crystal & system & method & remark & hydrogen–host closest-approach distance [angstrom] & H coordination number \\
\hline
an extra H atom in amorphous W4N & mean over cells, at the most stable site & r²SCAN & a learned potential made the glass & 1.88 & 3 \\